DFT results

Ag4Sr3Ba3 (space group Amm2, no. 38) by r2SCAN -> average partial charge on barium by Bader partitioning 1.01 e, average partial charge on strontium by Bader partitioning 0.83 e, average partial charge on silver by Bader partitioning -1.38 e
PtMgP (space group Pmc2_1, no. 26) by r2SCAN -> average partial charge on magnesium by Bader partitioning 1.68 e, average partial charge on platinum by Bader partitioning -0.93 e, average partial charge on phosphorus by Bader partitioning -0.75 e
chromium diphosphide (CrP2) (space group C2/m, no. 12) by r2SCAN -> average partial charge on chromium by Bader partitioning 0.87 e, average partial charge on phosphorus by Bader partitioning -0.43 e
InPd2Y3 (space group P4/mmm, no. 123) by r2SCAN -> average partial charge on yttrium by Bader partitioning 1.59 e, average partial charge on palladium by Bader partitioning -1.72 e, average partial charge on indium by Bader partitioning -1.34 e
Ca3LaS4 (space group Cmmm) by r2SCAN -> average partial charge on calcium by Bader partitioning 1.48 e, average partial charge on lanthanum by Bader partitioning 1.71 e, average partial charge on sulfur by Bader partitioning -1.54 e
Al3RuCa2 (space group R-3m, no. 166) by r2SCAN -> average partial charge on calcium by Bader partitioning 1.28 e, average partial charge on ruthenium by Bader partitioning -2.31 e, average partial charge on aluminum by Bader partitioning -0.09 e
NiSbP2O8 (space group P2_1/m, no. 11) by r2SCAN+U -> average partial charge on nickel by Bader partitioning 1.45 e, average partial charge on antimony by Bader partitioning 2.55 e, average partial charge on phosphorus by Bader partitioning 3.86 e, average partial charge on oxygen by Bader partitioning -1.46 e
PdYP (space group P6_3/mmc, no. 194) by r2SCAN -> average partial charge on yttrium by Bader partitioning 1.84 e, average partial charge on palladium by Bader partitioning -0.76 e, average partial charge on phosphorus by Bader partitioning -1.07 e